Calculations on cubic Co4Mn3Hf (Im-3m) with r2SCAN yield a total magnetic moment per atom of 1.68 μB/atom.
With r2SCAN+U+rVV10, we obtain for triclinic BaFe2O3(OH)2·9H2O (P-1) a ρ_calc of 2.59 g/cm^3 and an energy above the convex hull of competing phases of 41 meV/atom.